First-principles data

orthorhombic AlCoRu [Cmcm, No. 63] | r2SCAN | mean atomic volume: 13 Å3/atom
rhombohedral TaLaMg2O6 [R-3, No. 148] | CAM-B3LYP (remark: without LO-TO splitting) | highest optical phonon frequency at Γ: 795 1/cm
trigonal Ti5HfC6 [P-3m1, No. 164] | SCAN | electronic DOS in a window of about ±0.4 eV centered on the Fermi energy: 0.138 states/eV per atom
hexagonal MgSnSe2 [P63mc, No. 186] | r2SCAN+rVV10 | mass per unit volume: 4.439 g/cm3 | average distance from each atom to its closest neighbor: 2.632 Å | lattice parameter a: 4.115 Å | c-axis lattice parameter: 15.36 Å | average distance from the Mg site to its 4 nearest neighbors: 2.564 Å